Simulation summary

According to LAK, a nanosheet of GeSSe (remark: doubtful) has an electron affinity of 5.40 eV.
According to DFT-LDA, a nanosheet of GaSBr has an electron affinity of 5.05 eV.
According to PW91, a nanosheet of CdPb5O6 (remark: doubtful) has an electron affinity of 2.32 eV.
According to DFT-LDA, a nanosheet of ordered W0.5Mo0.5Se2 has an electron affinity of 3.93 eV.
According to DFT (PBEsol), a sheet of Mo2SSe3 (remark: doubtful) has an electron affinity of 3.73 eV.
At the HSE06 hybrid DFT level, a sheet of B2PN (+1.6% uniaxial strain along a shortest lattice vector, other dimensions held) shows an electron affinity of 2.83 eV.
At the HSE06@PBE level, a sheet of ZrS2 shows an electron affinity of 4.80 eV.
According to SCAN, a sheet of PbBi2Se4 (+1% uniaxial strain in its plane, at right angles to a shortest lattice vector) has an electron affinity of 5.07 eV.